tetragonal MgAu2SiTe4 (I-42m) | PBE0 | calculated electronic band gap: 1.3 eV
tetragonal Cd4ZnSeTe4 (I-4m2) | PBEsol+D3(BJ) | average electron effective mass: 0.06 m0
Rb2BaThS4 (P2/m) | PBEsol (remark: doubtful) | orientationally averaged effective hole mass (harmonic average): 1.008 m0
orthorhombic Sb2O2S (Pnnm) | PBEsol | volume per atom: 16 Å³ per atom
Mg2CdZn2Se5 (R3m) | PBEsol | orientationally averaged effective hole mass (harmonic average): 0.393 m0 | Hill shear modulus: 18.15 GPa | polycrystalline Young's modulus (Hill): 48.93 GPa | elastic stiffness constant C11: 79.75 GPa | elastic stiffness constant C12: 42.75 GPa
LiBeAs (P4/nmm), +3% biaxial strain in the (100) plane, other dimensions held | GW (G₀W₀@PBE) | calculated electronic band gap: 1.5 eV
HfOsCoGa (F-43m) | PBEsol | volume per atom: 14 Å³ per atom
orthorhombic KCaClBr2 (Cmcm) | r2SCAN | ⟨ε∞⟩: 2.797 | polarization-averaged long-wavelength refractive index: 1.673